crystal & symmetry & functional & result \\
\hline
trigonal BiPbPO6 & P312 & SevenNet-0 (machine-learned potential) & K_0 107 GPa \\
tetragonal SrCaSn2O6 (strontium calcium tin oxide) & P4/mmm & r²SCAN & ΔH_f -2.4 eV atom⁻¹ \\